Computed values

At the PBEsol level, the band of the Si-O stretch of OH bonded to Si (mixed with the motion of the slab's own bonds; one mode per cell) at the reacting site after the step O-H* + O-Hf(NEtMe)3* → (O)2Hf(NEtMe)2* + HNEtMe (earlier: Hf(NEtMe)4 binds at O-H and loses NEtMe as HNEtMe) on a-SiO$_2$ surface at a coverage of 4.1 OH/nm² (1.5 nm² cell) (remark: such values missed their lab check in r2SCAN+rVV10; one small patch, and a learned potential made the glass; the product may have lower forms; less sure, as it couples to atoms that were held) shows a harmonic wavenumber of 896 cm-1.